First-principles data

YSn2 (Cmcm) | r2SCAN meta-GGA | bulk modulus: 63 GPa
monoclinic V₂O₃ | r2SCAN+U | bulk modulus: 216 GPa [expt.: V2O3 (α-Al2O3 type (trigonal), R-3c): bulk modulus 165.79 GPa (single crystal, 273 K, isothermal, Hill average, ultrasonic pulse)]